Computed values

We ran PET-OMat-S (machine-learned potential) on Pt2GeSi [P21/m] and found that its V/N is 16.1 Å^3/atom. When tetragonal Sn$_{3}$CdS$_{4}$ [P4mm] is calculated with r2SCAN meta-GGA, the theoretical lowest direct band-gap energy E$_{dir}$ is 0.353 eV. We ran DFT (PBE) on tetragonal AgCuCl$_{2}$ [P4/mmm] and found that its mean density of states in a window of roughly ±0.2 eV centred on E$_{F}$ is 0.082 states/eV per atom, its G$_{Hill}$ is 5.33 GPa, its E$_{VRH}$ is 15.40 GPa, its elastic stiffness coefficient c$_{11}$ is 54.32 GPa, its elastic stiffness coefficient c$_{12}$ is 42.57 GPa and its elastic stiffness coefficient c$_{13}$ is 44.41 GPa. We ran DFT (PBEsol) on monoclinic Ga$_{6}$SbBi$_{5}$ [Cm] (under uniaxial strain of -3% in the [010] direction) and found that its uniaxial tensile stress (negative in compression) is -1.897 GPa. We ran DFT (PBEsol) on monoclinic Sn$_{4}$Ge$_{4}$SeTe$_{7}$ [Cm] ((100) in-plane biaxial strain of -1.5%) (remark: doubtful: the gap is so narrow that the bands may be crossed or inverted) and found that its theoretical lowest direct band-gap energy E$_{dir}$ is 0.192 eV. We ran HSE06 hybrid DFT on trigonal SnMg$_{4}$SiO$_{8}$ [P3m1] and found that its theoretical band gap is 4.73 eV. We ran PET-OMAD-S (machine-learned potential) on AuInTeSe [R3m] and found that its bulk modulus B$_{0}$ is 68 GPa. When trigonal ZnPbSe$_{2}$ [P3m1] is calculated with DFT (PBEsol), the enthalpy of formation is -0.43 eV per atom. When NaSbSeTe [R3m] is calculated with DFT (PBEsol) (remark: doubtful), the hole effective mass (harmonic mean over directions) is 0.511 mₑ. When a sheet of SnGeO2 (+2.4% uniaxial strain along a shortest lattice vector) is calculated with DFT (PBEsol), the electron affinity (EA) is 2.59 eV. We ran PET-OMat-S (machine-learned potential) on LaBi2O4Cl [P4/mmm] (+0.75% shear strain between [110] and [001]) and found that its softest optical mode frequency at q = 0 (negative if unstable) is 44.71 cm^-1. We ran r2SCAN meta-GGA on In [Im-3m] and found that its mean density of states in a window of roughly ±0.2 eV centred on E$_{F}$ is 0.461 states/eV per atom and its ⟨v$_{F}$⟩ is 15.04 10⁵ m/s. Experimentally, InSb (F-43m) has a Knoop hardness of 223 kgf/mm² (zincblende, 300 K), a longitudinal speed of sound of 3.8 km/s, a transverse speed of sound of 1.91 km/s (293 K) and a Debye temperature of 202 K. We ran r2SCAN meta-GGA on InSb and found that its theoretical Vickers hardness (H$_{v}$, empirical model) is 3.385 GPa, its aggregate compressional wave velocity V$_{P}$ is 3.622 km/s, its transverse wave speed c$_{T}$ in a polycrystalline solid is 2.005 km/s and its Debye temperature (elastic) is 202.9 K. When tetragonal ordered Hf$_{0.25}$Zr$_{0.75}$S$_{2}$ [I$\bar{4}$2m] is calculated with DFT (PBE), the hole effective mass (harmonic mean over directions) is 0.471 mₑ. We ran LDA (VWN) on gamma-CuTi [P4/nmm] and found that its mean density of states in a window of roughly ±0.2 eV centred on E$_{F}$ is 0.627 states/eV per atom and its ⟨v$_{F}$⟩ is 3.820 10⁵ m/s. When rhombohedral Ga$_{3}$In$_{4}$Sb$_{7}$ [R3m] (R3m ordering, 43% unlike pairs) is calculated with DFT (PBEsol), the V/N is 32.0 Å^3/atom.